Calculations on GaPd₇P₂ (space group I4/mmm) with r²SCAN yield an ε″ (interband, 3 eV) of 11 and an ε″ (interband, 5 eV) of 7.1.

With r2SCAN+rVV10, we obtain for Ag2MgInTe4 (space group I-4) an ε″ (interband, 3 eV) of 2.9 and an ε″ (interband, 5 eV) of 8.7.

With r²SCAN, we obtain for YbFe4Ge2 (space group P42/mnm) an ε″ (interband, 3 eV) of 12 and an ε″ (interband, 5 eV) of 7.2.

With r²SCAN, we obtain for SnGa₃Ba (space group I4mm) an ε″ (interband, 3 eV) of 18 and an ε″ (interband, 5 eV) of 5.1.